DFT results

| formula | system | method | remark | result |
|---|---|---|---|---|
| gas-phase dissociative attachment (e + PO(OH) → OH⁻ + PO) | - | B2GP-PLYP-D3(BJ)//ωB97X-D3(BJ) | not checked against measurements | thermochemical reaction threshold ΔE(0 K) 2.93 eV |
| atomic H adsorbed on GaN(0001), with H on three in four of the top Ga atoms | coverage of 0.95 × 10¹⁴ cm⁻² | RPBE-D3//r2SCAN+rVV10 | not checked against measurements; the slab has an unscreened polarization field; at best metastable, as a reacted form is lower in r2SCAN+rVV10; a bond of the surface opens | adsorption energy, negative when adsorption is favourable -1.20 eV; adsorption energy relative to ½ H2 1.09 eV |